First-principles data

Calculations on Th2VMn3 (space group P63/mmc) with r2SCAN+rVV10 yield a maximum local magnetic moment of 3.60 μB, a saturation magnetization of 0.00 T and an absolute value of the spin polarization at E_F of 0.00 %. With DFT-r2SCAN, we obtain for TiNbVSn (space group Pmmm) a maximum local magnetic moment of 1.79 μB, a saturation magnetization of 0.00 T, an absolute value of the spin polarization at E_F of 0.00 % and an E(lowest non-FM order) − E(FM) of -120 meV per magnetic atom. With r2SCAN+rVV10, we obtain for Ag3Ga2P3 (space group Cmc21) a volume of 18 Å^3/atom. Calculations on the (111) surface plane of Rh2CoGa (space group #225) with DFT-r2SCAN yield a work function of 4.7 eV. Calculations on CsNiO2 (space group C2/c) with DFT-r2SCAN yield an E_form of -1.2 eV atom⁻¹. Calculations on BNO4 (space group #4) with DFT-HSE06 yield a calculated minimum direct energy gap of 5.75 eV. With DFT-r2SCAN, we obtain for Ga2RuO6 (space group #162) a net magnetization of 0.2 μB per atom. With DFT-r2SCAN, we obtain for TiAu6 (space group R-3) an E_form of -0.2 eV atom⁻¹. Calculations on ScVAsSe2 (space group #10) with r2SCAN+rVV10 (remark: the magnetic order is undecided) yield a net magnetization of 0.0 μB per atom. Calculations on V2OCl4 (space group #12) with HSE06+D3 yield a net magnetization of 0.0 μB per atom. With r2SCAN+rVV10, we obtain for Y2MnBBi (space group #64) a net magnetization of 0.3 μB per atom. Calculations on Co4Zn5 (space group I4/mmm) with DFT-r2SCAN yield an E_form of 0.0 eV atom⁻¹.